{"compound": "Mo3Ru", "space_group": "Pm-3n", "method": "DFT-r2SCAN", "formation enthalpy [eV per atom]": 0.06}
{"compound": "La2InN3", "space_group": "C2/c", "method": "DFT-r2SCAN", "formation enthalpy [eV per atom]": -1.01}
{"compound": "Ti6In2O", "space_group": "C2/m", "method": "DFT-r2SCAN", "formation enthalpy [eV per atom]": -0.84}
{"compound": "GdRhIn2", "space_group": "Cmcm", "method": "DFT-r2SCAN", "formation enthalpy [eV per atom]": -0.71}
{"compound": "Fr2CuMnCl6", "space_group": "I4/mmm", "method": "r²SCAN+U+rVV10", "formation enthalpy [eV per atom]": -1.65}
{"compound": "CuTi16S32", "space_group": "R3m", "method": "DFT-r2SCAN", "formation enthalpy [eV per atom]": -1.47}
{"compound": "Sc3GaO6", "space_group": "R-3", "method": "DFT-r2SCAN", "formation enthalpy [eV per atom]": -3.40}
{"compound": "Ag4Au2In", "space_group": "C2/m", "method": "DFT-r2SCAN", "formation enthalpy [eV per atom]": -0.02}
{"compound": "KAuCl3", "space_group": "P21/c", "method": "r²SCAN+rVV10", "formation enthalpy [eV per atom]": -1.24}
{"compound": "K2Pu3S6", "space_group": "C2/m", "method": "r²SCAN+rVV10", "formation enthalpy [eV per atom]": -1.92}
{"compound": "Ba3MnN4", "space_group": "Pbca", "method": "DFT-r2SCAN", "formation enthalpy [eV per atom]": -0.85}
{"compound": "Cu2SiO3", "space_group": "Cmc21", "method": "DFT-r2SCAN", "formation enthalpy [eV per atom]": -1.62}